cubic Pt1 Ti1 Zn2 (F-43m, No. 216); r²SCAN; interband ε2 (0.5 eV): 0.29; interband ε2 (0.75 eV): 0.14; interband ε2 (1 eV): 17; interband ε2 (1.25 eV): 37; interband ε2 (1.5 eV): 54; interband ε2 (2 eV): 21
cubic Ge4 Na3 Pt4 (I-43m, No. 217); r²SCAN; interband ε2 (0.5 eV): 16; interband ε2 (0.75 eV): 22; interband ε2 (1 eV): 18; interband ε2 (1.25 eV): 27; interband ε2 (1.5 eV): 24; interband ε2 (2 eV): 12
hexagonal Au3 Rh2 Ti3 (P-62m, No. 189); r²SCAN; interband ε2 (3 eV): 17; interband ε2 (5 eV): 9.4
tetragonal Ga4 Ru1 Sc5 (P4/mmm, No. 123); r²SCAN; interband ε2 (0.5 eV): 14; interband ε2 (0.75 eV): 17; interband ε2 (1 eV): 22; interband ε2 (1.25 eV): 34; interband ε2 (1.5 eV): 34; interband ε2 (2 eV): 27
trigonal Mo1 Ta1 Ti1 (P3m1, No. 156); r²SCAN; interband ε2 (0.5 eV): 102; interband ε2 (0.75 eV): 77; interband ε2 (1 eV): 48; interband ε2 (1.25 eV): 37; interband ε2 (1.5 eV): 30; interband ε2 (2 eV): 21
Ag5Au2Ga2 (C2/m); r²SCAN; interband ε2 (3 eV): 6.3; interband ε2 (5 eV): 4.0
Nb4CoNi (I422); r²SCAN; interband ε2 (0.5 eV): 108; interband ε2 (0.75 eV): 74; interband ε2 (1 eV): 63; interband ε2 (1.25 eV): 47; interband ε2 (1.5 eV): 44; interband ε2 (2 eV): 29
orthorhombic Ca2 Ir1 Ni1 Zn1 (Imm2, No. 44); r²SCAN; interband ε2 (3 eV): 12; interband ε2 (5 eV): 4.1
rhombohedral Mg3 Rh4 Th1 (R-3m, No. 166); r²SCAN; interband ε2 (0.5 eV): 29; interband ε2 (0.75 eV): 24; interband ε2 (1 eV): 38; interband ε2 (1.25 eV): 37; interband ε2 (1.5 eV): 27; interband ε2 (2 eV): 24
monoclinic Ga4 Pt2 Sr3 (C2/m, No. 12); r²SCAN; interband ε2 (0.5 eV): 43; interband ε2 (0.75 eV): 34; interband ε2 (1 eV): 27; interband ε2 (1.25 eV): 25; interband ε2 (1.5 eV): 21; interband ε2 (2 eV): 15
orthorhombic Bi1 Sc2 Te1 (Pbcm, No. 57); r2SCAN+rVV10; interband ε2 (3 eV): 9.4; interband ε2 (5 eV): 10
tetragonal Mg1 O6 Re1 Sr2 (I4/m, No. 87); r²SCAN; interband ε2 (0.5 eV): 2.2; interband ε2 (0.75 eV): 0.35; interband ε2 (1 eV): 0.05; interband ε2 (1.25 eV): 0.00; interband ε2 (1.5 eV): 0.00; interband ε2 (2 eV): 0.00
orthorhombic Pt4 Rh5 Zn1 (Pmmm, No. 47); r²SCAN; interband ε2 (0.5 eV): 222; interband ε2 (0.75 eV): 108; interband ε2 (1 eV): 81; interband ε2 (1.25 eV): 54; interband ε2 (1.5 eV): 39; interband ε2 (2 eV): 25
cubic Cu1 Ga1 Ni2 (Fm-3m, No. 225); r²SCAN; interband ε2 (0.5 eV): 36; interband ε2 (0.75 eV): 19; interband ε2 (1 eV): 22; interband ε2 (1.25 eV): 20; interband ε2 (1.5 eV): 15; interband ε2 (2 eV): 13
TiTa6W5 (Immm); r²SCAN; interband ε2 (0.5 eV): 108; interband ε2 (0.75 eV): 62; interband ε2 (1 eV): 25; interband ε2 (1.25 eV): 18; interband ε2 (1.5 eV): 16; interband ε2 (2 eV): 15
tetragonal Ga1 Ge1 Pt2 Sr1 (P4/nmm, No. 129); r²SCAN; interband ε2 (0.5 eV): 76; interband ε2 (0.75 eV): 49; interband ε2 (1 eV): 33; interband ε2 (1.25 eV): 20; interband ε2 (1.5 eV): 15; interband ε2 (2 eV): 9.4
orthorhombic Au4 In1 Ti1 (Pmmm, No. 47); r²SCAN; interband ε2 (0.5 eV): 65; interband ε2 (0.75 eV): 52; interband ε2 (1 eV): 49; interband ε2 (1.25 eV): 38; interband ε2 (1.5 eV): 29; interband ε2 (2 eV): 21
tetragonal Nb1 Ni2 Ti2 (P4/mbm, No. 127); r²SCAN; interband ε2 (3 eV): 19; interband ε2 (5 eV): 10
tetragonal Au4 Ba2 Ge3 Mg1 (P-4m2, No. 115); r²SCAN; interband ε2 (0.5 eV): 53; interband ε2 (0.75 eV): 32; interband ε2 (1 eV): 24; interband ε2 (1.25 eV): 17; interband ε2 (1.5 eV): 17; interband ε2 (2 eV): 19
orthorhombic Ca8 Pd3 Pt2 (Cmmm, No. 65); r²SCAN; interband ε2 (3 eV): 4.1; interband ε2 (5 eV): 3.9
hexagonal S1 Sn2 Ti6 (P-62m, No. 189); r²SCAN; interband ε2 (3 eV): 15; interband ε2 (5 eV): 10
LuIrSi (Pnma); r²SCAN; interband ε2 (3 eV): 12; interband ε2 (5 eV): 9.4
tetragonal As2 Sc1 Y1 (P4/mmm, No. 123); r²SCAN; interband ε2 (3 eV): 11; interband ε2 (5 eV): 7.7
ScCuAgGa (F-43m); r²SCAN; interband ε2 (3 eV): 12; interband ε2 (5 eV): 11
orthorhombic Ir1 Nb1 Pt1 V1 (Pmmm, No. 47); r²SCAN; interband ε2 (0.5 eV): 62; interband ε2 (0.75 eV): 43; interband ε2 (1 eV): 36; interband ε2 (1.25 eV): 30; interband ε2 (1.5 eV): 32; interband ε2 (2 eV): 31
orthorhombic B1 Ge1 Nb3 (Cmcm, No. 63); r²SCAN; interband ε2 (0.5 eV): 53; interband ε2 (0.75 eV): 44; interband ε2 (1 eV): 43; interband ε2 (1.25 eV): 37; interband ε2 (1.5 eV): 28; interband ε2 (2 eV): 20
orthorhombic Ag2 Ga3 Y3 (Cmcm, No. 63); r²SCAN; interband ε2 (0.5 eV): 65; interband ε2 (0.75 eV): 50; interband ε2 (1 eV): 39; interband ε2 (1.25 eV): 27; interband ε2 (1.5 eV): 20; interband ε2 (2 eV): 13
Y2Pt6Ge (C2/m); r²SCAN; interband ε2 (3 eV): 14; interband ε2 (5 eV): 7.5
orthorhombic Ge1 La1 Sb1 (Cmcm, No. 63); r2SCAN+rVV10; interband ε2 (3 eV): 16; interband ε2 (5 eV): 8.7
orthorhombic Ca3 Ga1 Ni3 (Cmcm, No. 63); r²SCAN; interband ε2 (0.5 eV): 81; interband ε2 (0.75 eV): 40; interband ε2 (1 eV): 25; interband ε2 (1.25 eV): 21; interband ε2 (1.5 eV): 19; interband ε2 (2 eV): 13
tetragonal Au12 Cu1 Pd3 (P4/mmm, No. 123); r²SCAN; interband ε2 (0.5 eV): 24; interband ε2 (0.75 eV): 12; interband ε2 (1 eV): 11; interband ε2 (1.25 eV): 14; interband ε2 (1.5 eV): 14; interband ε2 (2 eV): 11
rhombohedral Co3 Pt1 Zr2 (R-3m, No. 166); r²SCAN; interband ε2 (0.5 eV): 59; interband ε2 (0.75 eV): 57; interband ε2 (1 eV): 48; interband ε2 (1.25 eV): 43; interband ε2 (1.5 eV): 41; interband ε2 (2 eV): 27